DFT results

Formula	Case	Functional	Remark	Result
α-cristobalite SiO2(101) with 4.9 Si-CH3 per nm²	recoil ejection of Si(CH3) from the surface, center-of-mass impulse on Si(CH3) along the outward normal, with its Si atom 2.42 Å below the highest atom and 3 Si-O bonds to the substrate, cell area 1.63 nm², T = 0 K	DFT (r2SCAN)	on a coarse k-mesh that may miss the band edges	calculated band gap of the slab (before the kick) 6.76 eV
In-Zn-O in the amorphous phase (In:Zn at. ratio 5:1)	O atom (neighbours In at 2.05 Å (which has 4 O), In at 2.07 Å (5 O), In at 2.11 Å (5 O); 2.75 Å from the defect) at an O vacancy (charge 0; the missing O was bonded to 3 In; nearest metals In at 1.9 Å, In at 2.5 Å, In at 2.5 Å, In at 3.1 Å and In at 3.3 Å)	r2SCAN with a full core hole	such values missed their lab check; a learned potential made the glass; it may ionize in a larger cell	shift of the onset of the O K-edge absorption (relative to the same atom without the defect) -0.36 eV; shift of the centroid of the O K-edge absorption (relative to the same atom without the defect) 0.01 eV
amorphous Y2Si2O7	reaction Si-O + HF → Si-F + H-O of one molecule with one Si-O bond, at one 1.67 Å bond picked as typical, with the attacked Si bonded to 4 O, and the leaving O to 2 Si at an angle of 123° to the bond	r2SCAN+rVV10	this method missed its lab check on reaction energies; a learned potential made the glass; other bonds change too; the search is unsure in glasses with a metal	reaction energy (from the free gas and the empty glass, negative if favourable) 0.16 eV
AlN (aluminium nitride)	Ti–Si defect pair (Ti_{Al}–Si_{Al}), charge +1, spin 1/2, about C1 symmetry, nucleus: Ti with 4 N at 1.95 to 2.06 Å, part of the defect and with the most spin	DD-PBE0 on HSE06 geometries	-	net spin on the atom (in its Voronoi cell) 0.871 electrons
GaN(0001) with OH on 75% and H2O on 25% of the top-layer Ga atoms	reaction O-H* + TiCl4 → O-TiCl3* + HCl (first ligand exchange), in-plane supercell area 1.05 nm²	r2SCAN+rVV10	other bonds change too; the polar slab has an unscreened field	zero-point correction to the adsorption energy before reaction 0.02 eV; zero-point correction to the reaction energy (from the separated reactants to the separated products) -0.11 eV
sapphire (aluminum(III) oxide)	Te incorporated on the O sublattice, total magnetic moment 0 μB for q = +6 and 1 μB for q = +5	hybrid DFT (HSE06)	it has rearranged away from the named sites; the same atoms are lower as another defect; an unsure charge correction; such barriers missed their lab check, and real ones can be far lower	classical capture barrier from the configuration-coordinate curves (hole capture at charge +5) 0.00 eV; Marcus capture barrier (hole capture at charge +5) 0.02 eV
HfS2 (P-3m1) with P on 1.04% of the S sites (3.1×10²⁰ cm⁻³)	bulk layered structure, periodically repeated neutral impurities, r2SCAN+rVV10 lattice of the pure host, spin-orbit coupling not included	LAK on r2SCAN+rVV10 geometries	not checked against measurements; one dopant per cell can't show mixed charge states	number of free carriers per dopant in the host's bands 0.00
amorphous Ga-Zn oxide (Ga:Zn = 1:2)	O atom (bonded to 1 Ga and 3 Zn at 1.87 to 2.06 Å) (the higher in coupling of 2 such), defect-free, quenched sample 6	DFT (r2SCAN)	such values missed their lab check; a learned potential made the glass	quadrupole coupling C_Q of ¹⁷O 3.10 MHz; field-gradient asymmetry η 0.69
4H-carborundum	Mo incorporated on the Si sublattice, 4H polytype, charge +1, spin 1/2, on the quasi-cubic site of Si, about Cs symmetry, nucleus: C with 3 Si at 1.88 to 1.92 Å and 1 Mo at 1.97 Å, 1.97 Å from the atom with the most spin	hybrid DFT (HSE06)	-	isotropic ¹³C hyperfine coupling a -13.5 MHz; axial ¹³C hyperfine coupling b (A∥ = a + 2b) 1.41 MHz; net spin on the atom (in its Voronoi cell) 0.008 electrons; net s spin on the atom (in its PAW sphere) -0.002 electrons; net p spin on the atom (in its PAW sphere) -0.011 electrons
an O vacancy with added H near the interface of SiO2 on the polar faces of Al0.25Ga0.75N	1.0 Å into the amorphous SiO2 from interface 1, the metal face, (0001), of Al0.25Ga0.75N against SiO2	hybrid DFT (HSE06)	one site in one model	net spin moment (charge state +1) 0.00 μB; length of the H atom's shortest bond, to Si (charge state +1) 1.563 Å; intrinsic atomic orbital (IAO) charge of the H atom (charge state +1) -0.22 e
amorphous In-Zn oxide (In:Zn = 1:2)	O atom (bonded to 2 In and 2 Zn; to 2 In and 1 Zn without the defect; 2.81 Å from the defect) at interstitial H (charge -1; as H on metal; nearest metals In at 1.9 Å, In at 2.0 Å, Zn at 2.8 Å, In at 2.9 Å and Zn at 3.1 Å)	DFT (r2SCAN)	not checked against measurements; a learned potential made the glass; usually not the lowest form at this charge; without the cell's charged background, about 0.2 eV higher per unit of positive charge; with the core hole its sign may differ	initial-state O 1s binding-energy shift (relative to its element's mean in the defect-free film) 0.12 eV; initial-state O 1s binding-energy shift (relative to the same atom without the defect) 0.04 eV
CoCl2* on Al/Co-terminated CoAl(110) precovered with 14.3 Al*/nm²	slab cell with a surface area of 0.91 nm²	rev-vdW-DF2	this method missed its lab check on clean surfaces; an adsorbed state may be short-lived; it may split as it lands	adsorption energy (negative if bound) -4.58 eV